When AlIn2O4 [Cmcm, no. 63] is calculated with DFT (r2SCAN), the formation energy is -2.12 eV/atom.
We ran DFT (r2SCAN) on MoCu3O6 [P-1, no. 2] and found that its volume is 11.7 Å³/atom.
We ran Boltzmann equation in PET-OMat, on a structure that the potential relaxed and DFT didn't on Ga2CuCo3Ti2 [P4_2/mcm, no. 132] (temperature: 300) (remark: without scattering by electrons or spins; metallic, and in good metals electrons carry most of the heat; the lattice part leaves out scattering by electrons, so may be too high) and found that its mean lattice thermal conductivity at 300 K by the Boltzmann equation in a learned potential is 10.18 W/(m K), its lattice thermal conductivity in its best direction at 300 K by the Boltzmann equation in a learned potential is 11.25 W/(m K), its lattice thermal conductivity in its worst direction at 300 K by the Boltzmann equation in a learned potential is 9.64 W/(m K), its ratio of the best direction's lattice thermal conductivity to the worst's at 300 K by the Boltzmann equation in a learned potential is 1.17, its mean lattice thermal conductivity with one isotope of each element at 300 K by the Boltzmann equation in a learned potential is 10.32 W/(m K) and its lattice thermal conductivity along a at 300 K by the Boltzmann equation in a learned potential is 9.64 W/(m K).
When Ca3CuO4 [Pmmm] is calculated with DFT (r2SCAN), the density is 4.01 g/cm³, the energy above competing phases is 20 meV/atom and the cohesive energy is 5.29 eV/atom.
When Zn3Pt3Rh2 [Pmmm, no. 47] is calculated with DFT (r2SCAN), the shear modulus is 63 GPa and the Young's modulus is 172 GPa.
When CuP2O6 [C2/c, no. 15] is calculated with DFT (r2SCAN), the largest altermagnetic splitting is 0.14 eV, the mean altermagnetic splitting is 0.023 eV and the lead of the best altermagnetic order over the best other is 0.0 meV per magnetic atom.
We ran DFT (r2SCAN) on MnFeSi5 [P21/m] and found that its formation energy is -0.14 eV/atom.
We ran DFT (r2SCAN) on Fe2Mn5S8 [P2, no. 3] and found that its shear modulus is 17 GPa and its Young's modulus is 46 GPa.
When ScGeF7 [P21] is calculated with r2SCAN+rVV10, the volume is 11.7 Å³/atom.
When Fe3Zn2N3 [P6_3/mmc, no. 194] is calculated with DFT (r2SCAN), the volume is 12.3 Å³/atom.
When Al3CoFe [Cmmm, no. 65] is calculated with DFT (r2SCAN), the calculated band gap is 0.00 eV.
When Ba2SrAl2N4 [Pnma] is calculated with DFT (r2SCAN), the formation energy is -1.14 eV/atom.
When ReFeAcSrO6 [P4/mmm, no. 123] is calculated with r2SCAN+U, the formation energy is -2.59 eV/atom.
When CoO [P4_2/mnm, no. 136] is calculated with r2SCAN+U, the formation energy is -1.20 eV/atom. Experimentally, CoO (Fm-3m) has a formation enthalpy of -237.9 kJ/mol.
When InBi [Pnnm] is calculated with r2SCAN+rVV10, the density is 7.52 g/cm³, the cohesive energy is 2.60 eV/atom and the states at Fermi level is 0.058 per eV per atom.
When Bi4Sn2AuNi [Pmn2_1, no. 31] is calculated with r2SCAN+rVV10, the density is 10.54 g/cm³, the energy above competing phases is 158 meV/atom, the cohesive energy is 3.18 eV/atom and the states at Fermi level is 0.42 per eV per atom.
When In2Pt5Ca [I4/mmm, no. 139] is calculated with DFT (r2SCAN), the net magnetic moment is 0.00 μB/atom.
We ran DFT (r2SCAN) on EuTa2S6 [P-31m] and found that its largest atomic moment is 6.74 μB, its magnetisation is 0.38 T and its lead of parallel spins over the best other order is 4 meV per magnetic atom.
When MnNdAsTe [Pmmn, no. 59] is calculated with r2SCAN+rVV10, the density is 6.32 g/cm³ and the energy above competing phases is -1 meV/atom.
When the (100) surface of Pa2ZnSi2 [P4/mbm] is calculated with DFT (r2SCAN), the work function is 4.01 eV.
We ran DFT (r2SCAN) on Re2W2ScC4(20-21) surface [P6_3mc, no. 186] (remark: perhaps lowered by a distortion) and found that its surface energy is 2.75 J/m2.
When BaO [F-43m, no. 216] is calculated with r2SCANh, the volume is 25.9 Å³/atom.
When MnHf5Sb2 [I4/mcm, no. 140] is calculated with DFT (r2SCAN) (remark: the magnetic order is undecided), the net magnetic moment is 0.23 μB/atom.
We ran r2SCAN+U on CrMnBaO6 [P6_3mc, no. 186] and found that its largest atomic moment is 2.57 μB, its magnetisation is 0.00 T and its lead of parallel spins over the best other order is -3 meV per magnetic atom.
We ran DFT (r2SCAN) on ZnAg3O2 [P31m, no. 157] and found that its density is 8.29 g/cm³, its energy above competing phases is 31 meV/atom, its cohesive energy is 3.23 eV/atom and its states at Fermi level is 0.10 per eV per atom.
We ran r2SCAN+U on Mo3Fe4O14 [I-42m, no. 121] and found that its volume is 11.1 Å³/atom.
We ran DFT (r2SCAN) on Al2NiFe [Fm-3m, no. 225] and found that its bulk modulus is 150 GPa.
When MgTaSbO6 [P321] is calculated with r2SCAN+rVV10, the density is 7.21 g/cm³, the energy above competing phases is 41 meV/atom and the cohesive energy is 5.90 eV/atom.
When MnCuSbO4F2 [Pna2_1, no. 33] is calculated with r2SCAN+U, the density is 5.68 g/cm³ and the energy above competing phases is 50 meV/atom.
We ran DFT (r2SCAN) on YSr4CsAs4 [Pmc2_1, no. 26] and found that its calculated band gap is 0.86 eV.
When AlOs3Zr3Si2 [P-62m, no. 189] is calculated with DFT (r2SCAN), the bulk modulus is 211 GPa.
When Ni3O4 [Cmmm, no. 65] is calculated with r2SCAN+U, the density is 5.75 g/cm³.